Simulation summary

low-density amorphous InGaZnO₄ (4.75 g/cm³), O atom (neighbours Ga at 1.82 Å (which has 4 O), Zn at 1.94 Å (4 O), In at 2.16 Å (3 O); 3.03 Å from the defect) at an O vacancy (charge +1; the missing O was bonded to 2 In and 1 Zn; nearest metals In at 2.1 Å, Zn at 2.4 Å, Zn at 2.8 Å, Zn at 3.7 Å and Ga at 4.0 Å)
functional: HSE06 on r2SCAN geometries
remark: not checked against measurements; a learned potential made the glass; this form is never the stable one in HSE06
one-third of the trace of the ¹⁷O hyperfine tensor: -93.0 MHz
smallest-magnitude ¹⁷O A-tensor principal component: -79.0 MHz
¹⁷O hyperfine coupling A_yy (intermediate-magnitude principal value): -80.0 MHz
principal value of A(¹⁷O) with the largest magnitude: -118 MHz